HISS gives Sn(Ti) (3-fold site) in AlTi3C2 MAX phase (1/24 substitution) a density of states within about 0.4 eV of the Fermi level of 0.215 states/eV per atom.
SCAN+rVV10 predicts that MgBa2SbO6 [No. 225] has a density of states within about 0.4 eV of the Fermi level of 0.652 states/eV per atom.
DFT (r2SCAN) predicts that Si(Bi) in Bi2FeO6 [No. 136] (1/8 substitution) has a density of states within about 0.4 eV of the Fermi level of 0.134 states/eV per atom, a spin polarisation near the Fermi level of -15.56 %, a net spin moment of the cell of 16.24 μB and a largest spin moment on one atom of 3.959 μB.
DFT (r2SCAN) gives N(O) in ScGeO [No. 129] (1/8 substitution) (remark: doubtful) a density of states within about 0.4 eV of the Fermi level of 0.178 states/eV per atom.
LDA (VWN) predicts that MnV [No. 221] has a density of states within about 0.4 eV of the Fermi level of 0.540 states/eV per atom.
DFT-PBEsol predicts that a neutral Au-on-In antisite in Au4In [C2/m] (30-atom cell) has a density of states within about 0.4 eV of the Fermi level of 0.319 states/eV per atom.
DFT-PBEsol predicts that Au(Cu) in Al2CuNi [No. 225] (1/8 substitution) has a density of states within about 0.4 eV of the Fermi level of 0.239 states/eV per atom.
r2SCAN+D3(BJ) gives Bi2SnPd6 [No. 8] a density of states within about 0.4 eV of the Fermi level of 0.360 states/eV per atom.
SG4 gives Li(Mg) (site 3 of 3) in Y3Mg5 [No. 65] (1/20 substitution) a density of states within about 0.4 eV of the Fermi level of 0.868 states/eV per atom.
DFT (r2SCAN) predicts that B(N) in θ-TaN (1/18 substitution) has a density of states within about 0.4 eV of the Fermi level of 0.271 states/eV per atom.
DFT (r2SCAN) gives neutral V(In) in InPtZr6 [No. 200] (32-atom simulation cell) a density of states within about 0.4 eV of the Fermi level of 1.050 states/eV per atom.
r2SCAN+SOC gives I(Se) in Ga2Y2Se [No. 166] (1/7 substitution) a density of states within about 0.4 eV of the Fermi level of 0.209 states/eV per atom.